| Formula | Space group | Theory | Theoretical Eg,dir − Eg,fund (OT hybrid functional) [eV] |
|---|---|---|---|
| RbPO3 | Cmcm | an optimally tuned hybrid (PBE-based, with a spin-orbit correction) | 0.00 |